First-principles data

At the HSE level, Hf₃Si₅ (P-62m) shows a lowest Γ-point phonon frequency excluding acoustic modes (imaginary reported as negative) of 88.07 cm^-1.
At the PET-OMAD-S (machine-learned potential) level, AuGa₆La (P4/mmm) shows a lowest Γ-point phonon frequency excluding acoustic modes (imaginary reported as negative) of 29.04 cm^-1.
At the OFR2 level, O₆Ti₂Zr (Cm) shows a V/N of 11.5 Å^3/atom.
According to GGA-PBEsol, Ba2OPo (P4/nmm) (remark: without LO-TO splitting) has a highest-frequency Γ mode without LO–TO splitting of 366 cm^-1.